Calculations on the initial uptake of bis(ethylcyclopentadienyl)ruthenium after the inhibitor butanethiol (100 Pa; a full layer wherever it stays) on wurtzite CoO(0001) with 5.7 bridging OH per nm² (a model of cobalt's native oxide) versus methylated amorphous SiO2 (a model of SiOCH), with 2.8 Si-CH3 and 1.4 OH per nm² (p_precursor = 10 Pa) with transition-state theory on r²SCAN+rVV10 (no better than guessing on published processes) (remark: this method missed its lab check on sticking probabilities; first steps on ideal surfaces, not a film's selectivity; one patch of a glass that a learned potential made; the slab may have a lower form; this approach missed its lab check on selectivity; uptake on SiOCH may be too high; uptake on oxidised Co may be too low) yield a log10 of the uptake rate on oxidised Co over that on SiOCH (250 °C) of -43.9 and a log10 of the uptake rate on oxidised Co over that on SiOCH (350 °C) of -37.7.